{"formula": "BaSrZr2O6", "sg": "P4/mmm, tetragonal", "case": "-2.4% (110) biaxial strain", "xc": "DFT (PBE)", "effective mass of electrons [m0]": 0.49}